Relaxed structures from a DFT study of Se on As's site next to Si on As's site in GaAs (F-43m)

They can include metastable forms, forms that only their symmetry keeps from distorting, and reference structures, such as a clean host or a free molecule. Many lattices were held, and may come from another functional. Learned potentials proposed many of the starting structures, and made any amorphous part.

A supercell with the defect (106 As, 108 Ga, 1 Se and 1 Si atoms), relaxed in r2SCAN:
216
Lattice="0 0 -17.0037 17.0042 0 0 0 -17.0043 0" pbc="T T T"
Ga 5.648 -16.987 -17.002
Ga 2.832 -14.18 -17
Ga 5.669 -11.342 -17.001
Ga 8.508 -8.508 -16.997
Ga 5.724 -5.724 -16.954
Ga 11.343 -5.669 -17
Ga 16.987 -5.648 -17.002
Ga 14.18 -2.832 -17
Ga 2.72 -2.72 -16.985
As 1.404 -15.586 -15.588
As 7.084 -15.587 -15.587
As 12.754 -15.587 -15.587
As 4.249 -12.754 -15.587
As 9.919 -12.753 -15.587
As 15.587 -12.754 -15.587
As 1.415 -9.92 -15.587
As 7.085 -9.92 -15.587
As 12.753 -9.919 -15.587
As 4.238 -7.086 -15.583
As 9.92 -7.085 -15.587
As 15.587 -7.084 -15.587
As 1.424 -4.259 -15.581
As 7.086 -4.238 -15.583
As 12.754 -4.249 -15.587
As 4.259 -1.424 -15.581
As 9.92 -1.415 -15.587
As 15.586 -1.404 -15.588
Ga 2.828 -16.996 -14.178
Ga 8.502 -17.002 -14.17
Ga 0.005 -14.171 -14.17
Ga 5.667 -14.17 -14.169
Ga 11.338 -14.172 -14.171
Ga 2.835 -11.338 -14.17
Ga 8.504 -11.338 -14.168
Ga 14.172 -11.338 -14.171
Ga 5.673 -8.505 -14.168
Ga 11.338 -8.504 -14.168
Ga 17.002 -8.502 -14.17
Ga 2.827 -5.663 -14.154
Ga 8.505 -5.673 -14.168
Ga 14.17 -5.667 -14.169
Ga 5.663 -2.827 -14.154
Ga 11.338 -2.835 -14.17
Ga 16.996 -2.828 -14.178
Ga 14.171 -0.005 -14.17
As 4.25 -15.588 -12.754
As 9.919 -15.587 -12.753
As 15.586 -15.586 -12.754
As 1.416 -12.75 -12.751
As 7.085 -12.753 -12.753
As 12.753 -12.753 -12.753
As 4.25 -9.918 -12.754
As 9.919 -9.92 -12.753
As 15.587 -9.919 -12.753
As 7.084 -7.084 -12.752
As 12.753 -7.085 -12.753
As 9.918 -4.25 -12.754
As 15.588 -4.25 -12.754
As 1.415 -1.416 -12.757
As 12.75 -1.416 -12.751
As 1.415 -7.089 -12.749
As 4.251 -4.251 -12.746
As 7.088 -1.415 -12.749
Ga 5.666 -17.002 -11.336
Ga 2.833 -14.17 -11.336
Ga 8.503 -14.17 -11.336
Ga 14.171 -14.172 -11.336
Ga 0 -11.336 -11.335
Ga 5.669 -11.337 -11.336
Ga 11.338 -11.338 -11.336
Ga 2.833 -8.504 -11.334
Ga 8.504 -8.504 -11.335
Ga 14.17 -8.503 -11.336
Ga 5.668 -5.668 -11.332
Ga 11.337 -5.669 -11.336
Ga 17.002 -5.666 -11.336
Ga 2.828 -2.828 -11.336
Ga 8.504 -2.833 -11.334
Ga 14.17 -2.833 -11.336
Ga -0.001 0.001 -11.338
Ga 11.336 0 -11.335
As 1.416 -15.587 -9.919
As 7.085 -15.586 -9.919
As 12.753 -15.587 -9.919
As 4.251 -12.753 -9.919
As 9.919 -12.753 -9.919
As 15.586 -12.753 -9.919
As 1.416 -9.919 -9.919
As 7.085 -9.919 -9.919
As 12.753 -9.919 -9.919
As 4.251 -7.086 -9.919
As 9.919 -7.085 -9.919
As 15.586 -7.085 -9.919
As 7.086 -4.251 -9.919
As 12.752 -4.251 -9.919
As 1.415 -4.249 -9.919
As 4.249 -1.415 -9.919
As 9.919 -1.416 -9.92
As 15.587 -1.416 -9.919
Ga 8.505 -17.002 -8.504
Ga 14.171 -17.002 -8.501
Ga 5.667 -14.172 -8.501
Ga 11.338 -14.17 -8.502
Ga 17.002 -14.171 -8.501
Ga 2.832 -11.336 -8.503
Ga 8.502 -11.337 -8.502
Ga 14.17 -11.338 -8.502
Ga 5.667 -8.503 -8.503
Ga 11.337 -8.502 -8.502
Ga 17.002 -8.505 -8.504
Ga 2.832 -5.669 -8.506
Ga 8.503 -5.667 -8.503
Ga 14.172 -5.667 -8.501
Ga 0 -2.832 -8.499
Ga 5.669 -2.831 -8.506
Ga 11.336 -2.832 -8.503
Ga 2.832 0 -8.499
As 4.25 -15.587 -7.084
As 9.919 -15.586 -7.085
As 15.588 -15.588 -7.083
As 1.417 -12.75 -7.088
As 7.085 -12.753 -7.085
As 12.753 -12.753 -7.085
As 4.252 -9.919 -7.085
As 9.919 -9.919 -7.085
As 15.586 -9.92 -7.085
As 1.416 -7.088 -7.09
As 7.086 -7.086 -7.087
As 12.753 -7.085 -7.085
As 9.919 -4.252 -7.085
As 4.249 -4.249 -7.092
As 15.587 -4.25 -7.084
As 1.414 -1.414 -7.082
As 7.087 -1.416 -7.09
As 12.75 -1.417 -7.088
Ga 11.339 -17.001 -5.668
Ga 17.002 -17.002 -5.653
Ga 2.826 -14.17 -5.668
Ga 8.503 -14.171 -5.668
Ga 14.171 -14.171 -5.667
Ga 5.666 -11.34 -5.667
Ga 11.337 -11.337 -5.668
Ga 17.001 -11.339 -5.668
Ga 2.827 -8.507 -5.673
Ga 8.503 -8.503 -5.669
Ga 14.171 -8.503 -5.668
Ga 0.002 -5.674 -5.672
Ga 5.665 -5.666 -5.685
Ga 11.34 -5.666 -5.667
Ga 2.836 -2.836 -5.672
Ga 8.507 -2.827 -5.673
Ga 14.17 -2.826 -5.668
Ga 5.674 -0.002 -5.672
As 1.428 -15.586 -4.252
As 7.083 -15.585 -4.252
As 4.251 -12.754 -4.252
As 9.919 -12.753 -4.251
As 1.416 -9.92 -4.25
As 7.087 -9.921 -4.253
As 12.753 -9.919 -4.251
As 4.262 -7.089 -4.255
As 9.921 -7.087 -4.253
As 15.585 -7.083 -4.252
As 7.089 -4.263 -4.255
As 12.754 -4.251 -4.252
As 1.398 -4.234 -4.257
As 4.234 -1.398 -4.257
As 9.92 -1.416 -4.25
As 15.585 -1.428 -4.252
As 12.755 -15.588 -4.249
As 15.588 -12.755 -4.249
Ga 2.773 -5.714 -2.9
Ga 5.715 -2.772 -2.901
Ga 8.502 -17.001 -2.839
Ga 14.185 -17.002 -2.834
Ga 5.669 -14.167 -2.829
Ga 11.338 -14.172 -2.835
Ga 17.002 -14.185 -2.834
Ga 2.829 -11.346 -2.834
Ga 8.505 -11.337 -2.833
Ga 14.172 -11.338 -2.835
Ga 5.665 -8.518 -2.833
Ga 11.337 -8.505 -2.833
Ga 17.001 -8.502 -2.839
Ga 8.518 -5.665 -2.833
Ga 14.167 -5.669 -2.829
Ga 0.025 -2.791 -2.788
Ga 11.346 -2.829 -2.834
Ga 2.791 -0.025 -2.788
As 4.249 -15.58 -1.429
As 9.918 -15.589 -1.416
As 15.591 -15.591 -1.405
As 1.415 -12.759 -1.417
As 7.088 -12.751 -1.417
As 12.751 -12.751 -1.417
As 4.25 -9.926 -1.417
As 9.918 -9.919 -1.418
As 15.589 -9.918 -1.416
As 1.413 -7.081 -1.404
As 7.092 -7.092 -1.43
As 12.75 -7.088 -1.417
Se 4.258 -4.257 -1.414
As 9.926 -4.25 -1.417
As 15.58 -4.249 -1.429
Si 1.406 -1.406 -1.445
As 7.081 -1.413 -1.404
As 12.759 -1.415 -1.417
Ga 8.502 -14.17 0.001
Ga 14.173 -14.173 -0.007
Ga 0.001 -11.343 -0.002
Ga 11.336 -11.337 0.001
Ga 2.833 -8.514 -0.004
Ga 14.17 -8.502 0.001
Ga 8.514 -2.834 -0.004
Ga 0.044 -0.044 -0.037
Ga 11.342 -0.001 -0.002
